DFT results

crystal & space group & case & theory & result & experiment \\
\hline
KSrBiO$_3$ & P3 & temperature: 300 & Boltzmann equation in PET-MAD, on a structure that the potential relaxed and DFT didn't & mean lattice thermal conductivity at 300 K by the Boltzmann equation in a learned potential 1.20 W/(m K); lattice thermal conductivity in its best direction at 300 K by the Boltzmann equation in a learned potential 1.48 W/(m K); lattice thermal conductivity in its worst direction at 300 K by the Boltzmann equation in a learned potential 0.64 W/(m K); ratio of the best direction's lattice thermal conductivity to the worst's at 300 K by the Boltzmann equation in a learned potential 2.32; mean lattice thermal conductivity with one isotope of each element at 300 K by the Boltzmann equation in a learned potential 1.20 W/(m K); mean width of the phonons, as a share of their frequency, at 300 K by the Boltzmann equation in a learned potential 5.8 % & - \\
Al$_2$CrO$_6$ & R3m & temperature: 300 & Boltzmann equation in PET-OMat, on a structure that the potential relaxed and DFT didn't & mean lattice thermal conductivity at 300 K by the Boltzmann equation in a learned potential 8.06 W/(m K); lattice thermal conductivity in its best direction at 300 K by the Boltzmann equation in a learned potential 8.06 W/(m K); lattice thermal conductivity in its worst direction at 300 K by the Boltzmann equation in a learned potential 8.05 W/(m K); ratio of the best direction's lattice thermal conductivity to the worst's at 300 K by the Boltzmann equation in a learned potential 1.00; mean lattice thermal conductivity with one isotope of each element at 300 K by the Boltzmann equation in a learned potential 8.08 W/(m K); mean width of the phonons, as a share of their frequency, at 300 K by the Boltzmann equation in a learned potential 1.3 % & - \\
PtHfSe2S2 & P-3m1 & temperature: 300 & Boltzmann equation in PET-MAD, on a structure that the potential relaxed and DFT didn't & mean lattice thermal conductivity at 300 K by the Boltzmann equation in a learned potential 19.08 W/(m K); lattice thermal conductivity in its best direction at 300 K by the Boltzmann equation in a learned potential 28.47 W/(m K); lattice thermal conductivity in its worst direction at 300 K by the Boltzmann equation in a learned potential 0.30 W/(m K); ratio of the best direction's lattice thermal conductivity to the worst's at 300 K by the Boltzmann equation in a learned potential 95.66; mean lattice thermal conductivity with one isotope of each element at 300 K by the Boltzmann equation in a learned potential 19.56 W/(m K); mean width of the phonons, as a share of their frequency, at 300 K by the Boltzmann equation in a learned potential 1.2 % & - \\
rutile MgF$_2$ & - & temperature: 300 & Boltzmann equation in PET-MAD (on a structure that the potential relaxed and DFT didn't) & mean lattice thermal conductivity at 300 K by the Boltzmann equation in a learned potential 22.55 W/(m K) & thermal conductivity 14.7 W/(m K) (polycrystal, hot-pressed) \\
La2Th2O4Te3 & I4/mmm & temperature: 300 & Boltzmann equation in PET-MAD, on a structure that the potential relaxed and DFT didn't & mean lattice thermal conductivity at 300 K by the Boltzmann equation in a learned potential 5.88 W/(m K); lattice thermal conductivity in its best direction at 300 K by the Boltzmann equation in a learned potential 8.30 W/(m K); lattice thermal conductivity in its worst direction at 300 K by the Boltzmann equation in a learned potential 1.04 W/(m K); ratio of the best direction's lattice thermal conductivity to the worst's at 300 K by the Boltzmann equation in a learned potential 7.96; mean lattice thermal conductivity with one isotope of each element at 300 K by the Boltzmann equation in a learned potential 6.02 W/(m K); mean width of the phonons, as a share of their frequency, at 300 K by the Boltzmann equation in a learned potential 1.2 % & - \\
NaRhO$_2$ & Fd-3m & temperature: 300 & Boltzmann equation in PET-MAD, on a structure that the potential relaxed and DFT didn't & mean lattice thermal conductivity at 300 K by the Boltzmann equation in a learned potential 26.56 W/(m K); lattice thermal conductivity in its best direction at 300 K by the Boltzmann equation in a learned potential 26.56 W/(m K); lattice thermal conductivity in its worst direction at 300 K by the Boltzmann equation in a learned potential 26.56 W/(m K); ratio of the best direction's lattice thermal conductivity to the worst's at 300 K by the Boltzmann equation in a learned potential 1.00; mean lattice thermal conductivity with one isotope of each element at 300 K by the Boltzmann equation in a learned potential 26.57 W/(m K); mean width of the phonons, as a share of their frequency, at 300 K by the Boltzmann equation in a learned potential 1.1 % & - \\
Er2BiIn3O9 & P63cm & temperature: 300 & Boltzmann equation in PET-OMat, on a structure that the potential relaxed and DFT didn't & mean lattice thermal conductivity at 300 K by the Boltzmann equation in a learned potential 4.64 W/(m K); lattice thermal conductivity in its best direction at 300 K by the Boltzmann equation in a learned potential 5.50 W/(m K); lattice thermal conductivity in its worst direction at 300 K by the Boltzmann equation in a learned potential 4.21 W/(m K); ratio of the best direction's lattice thermal conductivity to the worst's at 300 K by the Boltzmann equation in a learned potential 1.31; mean lattice thermal conductivity with one isotope of each element at 300 K by the Boltzmann equation in a learned potential 4.74 W/(m K); mean width of the phonons, as a share of their frequency, at 300 K by the Boltzmann equation in a learned potential 3.1 % & - \\
La$_3$HoO$_4$Te$_2$ & P4mm & temperature: 300 & Boltzmann equation in PET-OMat, on a structure that the potential relaxed and DFT didn't & mean lattice thermal conductivity at 300 K by the Boltzmann equation in a learned potential 5.59 W/(m K); lattice thermal conductivity in its best direction at 300 K by the Boltzmann equation in a learned potential 7.62 W/(m K); lattice thermal conductivity in its worst direction at 300 K by the Boltzmann equation in a learned potential 1.54 W/(m K); ratio of the best direction's lattice thermal conductivity to the worst's at 300 K by the Boltzmann equation in a learned potential 4.94; mean lattice thermal conductivity with one isotope of each element at 300 K by the Boltzmann equation in a learned potential 5.67 W/(m K); mean width of the phonons, as a share of their frequency, at 300 K by the Boltzmann equation in a learned potential 1.8 % & - \\
NaBeSb & P63/mmc & temperature: 300, grain: 50 & Boltzmann equation in PET-MAD, on a structure that the potential relaxed and DFT didn't & mean lattice thermal conductivity at 300 K by the Boltzmann equation in a learned potential 8.49 W/(m K); lattice thermal conductivity in its best direction at 300 K by the Boltzmann equation in a learned potential 11.86 W/(m K); lattice thermal conductivity in its worst direction at 300 K by the Boltzmann equation in a learned potential 1.76 W/(m K); ratio of the best direction's lattice thermal conductivity to the worst's at 300 K by the Boltzmann equation in a learned potential 6.75; mean lattice thermal conductivity with one isotope of each element at 300 K by the Boltzmann equation in a learned potential 8.58 W/(m K); mean width of the phonons, as a share of their frequency, at 300 K by the Boltzmann equation in a learned potential 1.8 % & - \\
La$_2$GeCl$_2$ & R-3m & temperature: 300 & Boltzmann equation in PET-MAD, on a structure that the potential relaxed and DFT didn't & mean lattice thermal conductivity at 300 K by the Boltzmann equation in a learned potential 3.52 W/(m K); lattice thermal conductivity in its best direction at 300 K by the Boltzmann equation in a learned potential 4.95 W/(m K); lattice thermal conductivity in its worst direction at 300 K by the Boltzmann equation in a learned potential 0.66 W/(m K); ratio of the best direction's lattice thermal conductivity to the worst's at 300 K by the Boltzmann equation in a learned potential 7.50; mean lattice thermal conductivity with one isotope of each element at 300 K by the Boltzmann equation in a learned potential 3.55 W/(m K); mean width of the phonons, as a share of their frequency, at 300 K by the Boltzmann equation in a learned potential 1.3 % & - \\
RbAlSe$_2$ & I-42d & temperature: 300 & Boltzmann equation in PET-MAD, on a structure that the potential relaxed and DFT didn't & mean lattice thermal conductivity at 300 K by the Boltzmann equation in a learned potential 0.81 W/(m K); lattice thermal conductivity in its best direction at 300 K by the Boltzmann equation in a learned potential 0.97 W/(m K); lattice thermal conductivity in its worst direction at 300 K by the Boltzmann equation in a learned potential 0.50 W/(m K); ratio of the best direction's lattice thermal conductivity to the worst's at 300 K by the Boltzmann equation in a learned potential 1.95; mean lattice thermal conductivity with one isotope of each element at 300 K by the Boltzmann equation in a learned potential 0.82 W/(m K); mean width of the phonons, as a share of their frequency, at 300 K by the Boltzmann equation in a learned potential 7.3 % & - \\
Rb2LiSeBr & P4/nmm & temperature: 300 & Boltzmann equation in PET-MAD, on a structure that the potential relaxed and DFT didn't & mean lattice thermal conductivity at 300 K by the Boltzmann equation in a learned potential 1.10 W/(m K); lattice thermal conductivity in its best direction at 300 K by the Boltzmann equation in a learned potential 1.50 W/(m K); lattice thermal conductivity in its worst direction at 300 K by the Boltzmann equation in a learned potential 0.29 W/(m K); ratio of the best direction's lattice thermal conductivity to the worst's at 300 K by the Boltzmann equation in a learned potential 5.17; mean lattice thermal conductivity with one isotope of each element at 300 K by the Boltzmann equation in a learned potential 1.10 W/(m K); mean width of the phonons, as a share of their frequency, at 300 K by the Boltzmann equation in a learned potential 5.7 % & - \\
Li$_2$ZnW$_2$N$_4$ & P3m1 & temperature: 300 & Boltzmann equation in PET-MAD, on a structure that the potential relaxed and DFT didn't & mean lattice thermal conductivity at 300 K by the Boltzmann equation in a learned potential 25.51 W/(m K); lattice thermal conductivity in its best direction at 300 K by the Boltzmann equation in a learned potential 35.85 W/(m K); lattice thermal conductivity in its worst direction at 300 K by the Boltzmann equation in a learned potential 4.85 W/(m K); ratio of the best direction's lattice thermal conductivity to the worst's at 300 K by the Boltzmann equation in a learned potential 7.39; mean lattice thermal conductivity with one isotope of each element at 300 K by the Boltzmann equation in a learned potential 27.19 W/(m K); mean width of the phonons, as a share of their frequency, at 300 K by the Boltzmann equation in a learned potential 0.9 % & - \\
ZnSnN2 & I-42d & temperature: 300 & Boltzmann equation in PET-MAD, on a structure that the potential relaxed and DFT didn't & mean lattice thermal conductivity at 300 K by the Boltzmann equation in a learned potential 47.21 W/(m K); lattice thermal conductivity in its best direction at 300 K by the Boltzmann equation in a learned potential 48.71 W/(m K); lattice thermal conductivity in its worst direction at 300 K by the Boltzmann equation in a learned potential 46.45 W/(m K); ratio of the best direction's lattice thermal conductivity to the worst's at 300 K by the Boltzmann equation in a learned potential 1.05; mean lattice thermal conductivity with one isotope of each element at 300 K by the Boltzmann equation in a learned potential 54.66 W/(m K); mean width of the phonons, as a share of their frequency, at 300 K by the Boltzmann equation in a learned potential 0.4 % & - \\
RaB$_2$S$_4$ & I4/m & temperature: 300 & Boltzmann equation in PET-MAD, on a structure that the potential relaxed and DFT didn't & mean lattice thermal conductivity at 300 K by the Boltzmann equation in a learned potential 3.75 W/(m K); lattice thermal conductivity in its best direction at 300 K by the Boltzmann equation in a learned potential 9.54 W/(m K); lattice thermal conductivity in its worst direction at 300 K by the Boltzmann equation in a learned potential 0.86 W/(m K); ratio of the best direction's lattice thermal conductivity to the worst's at 300 K by the Boltzmann equation in a learned potential 11.08; mean lattice thermal conductivity with one isotope of each element at 300 K by the Boltzmann equation in a learned potential 3.88 W/(m K); mean width of the phonons, as a share of their frequency, at 300 K by the Boltzmann equation in a learned potential 5.0 % & - \\
BaB$_2$S$_4$ & I422 & temperature: 300 & Boltzmann equation in PET-MAD, on a structure that the potential relaxed and DFT didn't & mean lattice thermal conductivity at 300 K by the Boltzmann equation in a learned potential 9.51 W/(m K); lattice thermal conductivity in its best direction at 300 K by the Boltzmann equation in a learned potential 22.39 W/(m K); lattice thermal conductivity in its worst direction at 300 K by the Boltzmann equation in a learned potential 3.08 W/(m K); ratio of the best direction's lattice thermal conductivity to the worst's at 300 K by the Boltzmann equation in a learned potential 7.27; mean lattice thermal conductivity with one isotope of each element at 300 K by the Boltzmann equation in a learned potential 9.88 W/(m K); mean width of the phonons, as a share of their frequency, at 300 K by the Boltzmann equation in a learned potential 1.7 % & - \\